Simulation summary

- dinickel silicide (Pnma), Re dissolved, element-rich limits at μ_i = μ_i(pure element) or where a vacancy formation energy reaches zero, other compounds neglected: r2SCAN (remark: not checked against measurements; this route is in doubt) activation energy for interstitial diffusion at equilibrium under Ni-rich conditions, referenced to the most stable site 5.07 eV, activation energy for interstitial diffusion at equilibrium under Si-rich conditions, referenced to the most stable site 5.86 eV
- strontium fluoride (Fm3̄m), CaF2-type, under uniaxial tensile stress along [100]: r2SCAN elastic strain energy per atom under a tensile strain of 1% 0.5 meV/atom, elastic strain energy per atom under a tensile strain of 2.5% 3.1 meV/atom, elastic strain energy per atom under a tensile strain of 5% 12.4 meV/atom, elastic strain energy per atom under a tensile strain of 7.5% 27.7 meV/atom, elastic strain energy per atom under a tensile strain of 10% 48.9 meV/atom, elastic strain energy per atom under a tensile strain of 12.5% 75.9 meV/atom
- short-circuited Nb(110)/Hf₀.₅Zr₀.₅O₂(001)/Nb(110) capacitor with a polar Pca2_1 film, single-domain cation-ordered film of 8 cation layers, sharp interfaces, bcc Nb electrodes strained to the film lattice, P relative to cubic fluorite: PBEsol on r2SCAN+rVV10 geometries (remark: the same calculation in r2SCAN+rVV10 missed its lab check; includes any change in the interface's bonding) Φ_n(P away from electrode) − Φ_n(P toward electrode) 0.02 eV
- beta-Ga2O3 (C2/m), Li on Ga's site next to Li on Ga's site, charge -1, spin 1/2, on the Ga site with 4 O at a mean 1.84 Å and the Ga site with 4 O at a mean 1.84 Å, about C2 symmetry, nucleus: Li with 4 O at 1.87 to 2.10 Å, part of the defect, 1.91 Å from the atom with the most spin, mean of 2 alike: DD-PBE0 on HSE06 geometries (remark: the sign means little, as η is near 1) e²qQ/h for ⁷Li -0.24 MHz
- intermetallic IrAl (Pm3̄m), La diffusion via vacancies, substituting for Al, as a complex with a vacant Al site: r2SCAN net atomic charge of La from Bader analysis, lowest-energy state 1.25 e, La magnetic moment in the lowest-energy configuration 0 μ_B, relaxation volume Ω_rel of the lowest-energy state 13.3 Å³, shortest La–Ir interatomic distance in the most stable configuration 2.69 Å, shortest La–Al interatomic distance in the most stable configuration 3.07 Å
- V_Al near the Si₃N₄/Al₀.₂₅Ga₀.₇₅N interface on the polar faces of Al₀.₂₅Ga₀.₇₅N, 5.8 Å from interface 1 toward the Al₀.₂₅Ga₀.₇₅N bulk, metal-polar (0001) Al₀.₂₅Ga₀.₇₅N/Si₃N₄ boundary, bonds to 4 N: HSE06 (remark: one site in one model) net magnetic moment (spin only) in charge state -2 1 μ_B, shortest N–N internuclear distance across the vacancy with defect charge q = -2 3.50 Å, largest atomic Hirshfeld spin population, on N, charge state -2 0.75 μ_B
- GaSe multilayer of 4 layers with stacking sequence AbbA, CaaC, AccA, CaaC, stacking listed bottom to top, anions in uppercase: r2SCAN+rVV10 (remark: not checked against measurements) wavefunction weight on layer 1 from the bottom at the conduction band edge E_c 18 %, wavefunction weight on layer 2 from the bottom at the conduction band edge E_c 31 %, wavefunction weight on layer 3 from the bottom at the conduction band edge E_c 31 %, wavefunction weight on layer 4 from the bottom at the conduction band edge E_c 20 %
- pristine NiSi(010) in the Pnma setting with b as the smallest lattice parameter, S atom (bonded to 2 O, and to Ni of the surface) of intact adsorbed SO2, surface coverage 0.89 nm⁻²: PBEsol ΔSCF on r2SCAN+rVV10 geometries (remark: not checked against measurements; the thin slab distorts; the surface is metastable, as it has a lower form) S 2p3/2 BE shift from S with 2 bonded O neighbors in SO₂ vapor (WF of the adsorbate-free surface added) -5.09 eV
- near-interface V_Si at SiO₂/4H-SiC(11̄00), in 4H-SiC, 3.7 Å from interface 1, site coordinated by 4 C: TASK (remark: one site in one model; the same calculation in HSE06 missed its lab check) (-1/-2) charge transition level above the VBM of 4H-SiC 1.83 eV, (-2/-3) charge transition level above the VBM of 4H-SiC 2.52 eV
- Ru(0001), with a quarter layer of O in hcp hollows (2×2), Br atom (bonded to Ti, and to 2 Ru of the surface; Br-Ti 2.61 Å, Br-surface Ru 2.60 to 2.75 Å) of intact adsorbed TiBr4, coverage 0.99 per nm²: r2SCAN ΔSCF on r2SCAN+rVV10 geometries (remark: not checked against measurements; partly dissociated, with a bond stretched by over 18%; at best metastable, as a reacted form is lower; a bond of the surface opens) Br 3d5/2 BE shift (after adding the work function of the surface without adsorbates, reference: Br attached to Ti in TiBr₄ vapor) -1.43 eV, Br 3d5/2 BE shift, initial-state part (adsorbate-free surface WF added, reference: Br bonded to Ti in gas-phase TiBr₄) 1.03 eV, Br 3d5/2 BE shift due to final-state effects, referenced to Br bound to Ti in TiBr₄ vapor (WF of the adsorbate-free surface added to the BE) -2.46 eV
- monoclinic zirconia (P2₁/c), F–F complex (Fᵢ–F_O), charge -1, spin 1/2, on the O site with 3 Zr at a mean 2.09 Å, about C1 symmetry, nucleus: Zr with 7 O at 2.05 to 2.21 Å, 4.08 Å from the atom with the most spin: DD-PBE0 on HSE06 geometries net spin within the atom's Voronoi cell 0.009 electrons
- gaseous InMe(NH3), name: ammine(methyl)indium: G0W0@ωB97X-D3(BJ)//ωB97X-D3(BJ) (remark: not checked against measurements) negative of the energy of occupied level 8 relative to vacuum, counted from the highest, degenerate levels grouped 23.1 eV, negative of the energy of occupied level 9 relative to vacuum, counted from the highest, degenerate levels grouped 28.5 eV
- BN (F-43m), N on B's site, net spin 0 μB at charge +2 and 1 μB at charge +1: DD-r2SCAN (remark: such values missed their lab check) structural relaxation energy of the q = +2 state from the atomic positions of the q = +1 state 1.50 eV, Huang–Rhys factor in charge state +2, starting from the geometry of charge state +1 17, energy of the effective phonon mode at charge +2, 1D configuration coordinate for the +2/+1 transition 86 meV, structural relaxation energy of the q = +1 state from the atomic positions of the q = +2 state 3.06 eV, Huang–Rhys factor in charge state +1, starting from the geometry of charge state +2 35, energy of the effective phonon mode at charge +1, 1D configuration coordinate for the +2/+1 transition 86 meV
- bond scission in a free Cr(CO)₄(OH₂) molecule to form Cr(CO)₃(OH₂) and CO: B2GP-PLYP-D3(BJ)//ωB97X-D3(BJ) (remark: not checked against measurements) bond dissociation energy (BDE) at 0 K 1.77 eV
- clean Ir(111), band of the symmetric Ir-N stretch of NH2 bonded to two Ir (2 modes per cell) at the reacting site after the step N2H4 → NH2* + NH2* (N2H4 dissociates at its N-N bond), cell covering 1.0 square nanometres: r2SCAN+rVV10 (remark: such values missed their lab check in r2SCAN+rVV10; the product may have lower forms) position of the band's lowest-lying mode in the harmonic approximation 532 cm-1, highest harmonic normal-mode frequency within the band 555 cm-1
- Ru(CO)₃ + GeH₄ → RuH(GeH₃)(CO)₃ (gas phase, oxidative addition): transition-state theory with Eckart tunneling on r2SCAN-D4//ωB97X-D3(BJ) (remark: the same calculation in ωB97M-V missed its lab check on rates; in ωB97M-V at 300 °C it's limited by collisions, so only an upper bound; overstated, as the saddle lies below the reactants; may be far slower at low pressure) log10 of the bimolecular rate constant in cm³/(molecule·s) at 100 °C (high-pressure limit) -9.5, log10 of the bimolecular rate constant in cm³/(molecule·s) at 200 °C (high-pressure limit) -9.5, log10 of the bimolecular rate constant in cm³/(molecule·s) at 300 °C (high-pressure limit) -9.4, log10 of the bimolecular rate constant in cm³/(molecule·s) at 400 °C (high-pressure limit) -9.4
- Ta diffusion along the coincidence interface of Ir(111) with Ti-terminated TiN(111), matched at 16:13 surface cells, rotated by 13.9°, TiN strained by 0.8% and 0.8%: r2SCAN (remark: this method missed its lab check; an idealized interface; metastable, as the host can rebuild around the defect) solute segregation energy from the preferred site in bulk iridium (negative for binding) 0.21 eV
- GeS₂ in the amorphous state, reaction Ge-S + HCl → Ge-Cl + H-S of one molecule with one Ge-S bond, in the product structure for one 2.15 Å bond of the attacked GeS3 unit, selected for low transition-state energy, the leaving S bridging 2 Ge at an angle of 105°: r2SCAN+rVV10 (remark: a learned potential made the glass; other bonds change too; the molecule splits at another bond first) q_Bader(attacked Ge) 1.52 e, leaving S Bader charge -0.35 e, AIM charge on the chlorine atom from the reactant molecule -0.50 e, Bader charge of the transferred hydrogen 0.03 e
- Cr at the Σ5 (310)[001] symmetric tilt grain boundary in fcc Cu, substituting for Cu 2.1 Å from the boundary plane, one solute atom per 0.81 nm²: r2SCAN (remark: this method missed its lab check) impurity segregation energy with respect to the substitutional position in bulk Cu (negative = attractive) -0.06 eV
- bare W(110), band of the W-O stretch of O bonded to C and W (mixed with the symmetric W-C stretch of C bonded to Mo, O and three W; 2 modes per cell) at the reacting site after the step Mo(CO)6 → Mo(CO)5* + CO*, 1.1 nm² cell: PBEsol (remark: not checked against measurements; the product may have lower forms) IR band intensity per simulation cell (electric field along the surface normal) 0.2 km/mol
- aqueous [VO(C2O4)(H2O)3], distorted octahedral, doublet, ligand bound by 2 carboxyl O; ligand, in any protonation state: oxalate: ωB97M-V/SMD//B3LYP-D4 with no outer waters HOMO energy -9.746 eV, LUMO energy level (E_LUMO, potentially a diffuse state) 0.274 eV, ΔE_solv (continuum model) -290.5 kJ mol⁻¹, dipole moment 24.88 D
- wurtzite Zn0.67Mg0.33O with Ca on 4.17% of the cation sites, stress-free, one quasi-random Zn30Mg16Ca2O48 cell, uniform polarization reversal through the layered hexagonal structure: LDA (remark: the same calculation in r2SCAN+rVV10 missed its lab check; real films switch at far lower fields) forward-switching intrinsic E_c, from the steepest gradient of the energy–polarization path 11.2 MV/cm, intrinsic coercive field from max. dE/dP along the path, backward switching 11.3 MV/cm
- regular Hf-O bond near the interface of crystalline monoclinic HfO₂(001) on amorphous SiO₂, 0.3 Å into the monoclinic HfO2 from interface 1, total charge 0, reaction: Hf-O + H2S → Hf-SH + H-O: r2SCAN (remark: one path at one site in one model; only H's modes are counted; not checked against measurements) ZPE correction to E_a,fwd with ordinary hydrogen (protium) -0.102 eV, zero-point correction to the forward migration or reaction barrier for ²H -0.072 eV, zero-point energy correction to the reverse barrier for hydrogen -0.165 eV, ΔE_ZPE,rev (D) -0.117 eV, reaction ZPE change, products minus reactants, with ¹H 0.063 eV, zero-point energy contribution to ΔE of reaction, with deuterium 0.045 eV
- gallium zinc oxide (amorphous, 5 Ga per 1 Zn), Ga atom (with a share of the trapped electrons; neighbours O at 1.86, 1.88 and 1.90 Å; nearest metal Ga at 2.40 Å; 2.78 Å from the defect) at interstitial H (charge -1; as a hydroxyl; nearest metals Ga at 2.5 Å, Ga at 2.8 Å, Ga at 2.8 Å, Ga at 2.8 Å and Zn at 3.2 Å): r2SCAN (remark: not checked against measurements; a learned potential made the glass; metals trap two of the electrons; without the cell's charged background, about 0.2 eV higher per unit of positive charge; with the core hole its sign may differ) Ga 1s BE shift (initial state only) vs. mean Ga BE of the defect-free film -0.32 eV, initial-state ΔBE(Ga 1s) vs. the same atom without the defect 0.06 eV
- HfZrO4 (Pc), Al on Zr's site, net spin 1 μB at charge 0 and 0 μB at charge -1: DD-r2SCAN (remark: the same atoms are lower as another defect; such values missed their lab check) vertical transition energy for radiative electron capture, initial charge state 0 3.32 eV, vertical optical transition energy for electron ionization at q = -1 6.24 eV
- amorphous InGaZnO₄ surface with 6.9 OH groups per nm², loss peak (mostly the O-H stretch of hydrogen-bonded OH bonded to Ga and In) in the infrared difference spectrum (after less before, reacting groups only, field normal to the surface, 20 cm-1 line width) of the step O-GaMe2* + H2O → O-GaMe(OH)* + CH4 (earlier: GaMe3 binds at O-H and loses Me as CH4), cell covering 1.2 square nanometres: r2SCAN+rVV10 (remark: not checked against measurements; one small patch, and a learned potential made the glass; the product may have lower forms) IR intensity loss per cell (equivalent single line of the same peak height) 6.2 km/mol
- gallium zinc oxide (amorphous, 1 Ga per 5 Zn), O atom (neighbours Zn at 1.90 Å (which has 4 O), Zn at 1.94 Å (4 O), Zn at 1.95 Å (4 O), Zn at 1.99 Å (4 O)), no defects, quench #7: HSE06 ΔSCF on r2SCAN geometries (remark: not checked against measurements; a learned potential made the glass) XPS chemical shift ΔE_b of the O 1s level relative to its mean in the defect-free film -0.44 eV
- (001) face of silicon (2×1 structure, rest of the surface covered with H), band of the antisymmetric Si-C stretch of C bonded to four Si (mixed with the rock of SiH2 bonded to C and Cl; the higher in wavenumber of 2 such; one mode per cell) at the reacting site after the step SiH2Cl2(g) → SiH2Cl* + Cl* (at the two atoms of one dimer (bare Si and bare C)), cell covering 2.4 square nanometres: rev-vdW-DF2 (remark: the product may have lower forms) bond length averaged over the stretching bonds 1.994 Å
- a-In–Ga–Zn–O with cation ratio In:Ga:Zn = 2:1:2, O atom (bonded to 2 In and 2 Zn; to 2 In and 1 Zn without the defect; 3.00 Å from the defect) at an O vacancy holding two H (charge +2; as one H on metal and a hydroxyl; the missing O was bonded to 1 In, 1 Ga and 1 Zn; nearest metals Ga at 1.7 Å, In at 2.3 Å, Zn at 2.4 Å, In at 3.3 Å and Zn at 3.4 Å): r2SCAN (remark: such values missed their lab check; a learned potential made the glass; the sign means little, as η is near 1) ¹⁷O quadrupolar coupling constant C_Q -2.01 MHz, η (EFG) 0.90
- reaction [Ru(C₂O₄)(H₂O)₄] + C₂O₄²⁻ ⇌ [Ru(C₂O₄)₂(H₂O)₂]²⁻ + 2 H₂O in aqueous solution, ligand, in any protonation state: oxalate: ωB97M-V/SMD//B3LYP-D4 with 12 explicit outer waters plus a DLPNO-CCSD(T) correction found without them (remark: the same calculation in ωB97M-V/SMD missed its lab check; the method's mean absolute error on like measurements is 2.3 log units) base-10 logarithm of the binding constant K at 25 °C 5.5
- zirconium silicate (I4₁/amd), migration of the C_O–V_O pair, path: the lowest for long-range travel, charge -2: HSE06 (remark: not checked against measurements) ΔP_min, lowest principal value of the transition-state elastic dipole tensor less the orientational average of the ground-state one (P > 0 for expansion) -25.9 eV, middle eigenvalue of ΔP = P_saddle − ⟨P_ground state⟩, with ⟨ ⟩ the average over orientations (positive for lattice expansion) -15.1 eV, maximum eigenvalue of the elastic dipole difference P_saddle − ⟨P_gs⟩, with ⟨ ⟩ the average over orientations (positive = expansive) 2.7 eV
- wurtzite aluminum nitride, Ru at an interstitial site (Ruᵢ), q = +2, defect density 1×10²⁰ cm⁻³, without phonon-carrier scattering: PBEsol (partly with r2SCAN force constants) + T-matrix and Boltzmann transport (remark: the same calculation in r2SCAN missed its lab check on dopants that give free carriers; the defect's scattering is probably a little low) average phonon-defect scattering rate at 2 THz due to force-constant changes only 0.42 ns⁻¹, average phonon-defect scattering rate at 3 THz due to force-constant changes only 2.1 ns⁻¹, average phonon-defect scattering rate at 4 THz due to force-constant changes only 7.1 ns⁻¹, average phonon-defect scattering rate at 6 THz due to force-constant changes only 160 ns⁻¹, average phonon-defect scattering rate at 8 THz due to force-constant changes only 150 ns⁻¹, average phonon-defect scattering rate at 12 THz due to force-constant changes only 180 ns⁻¹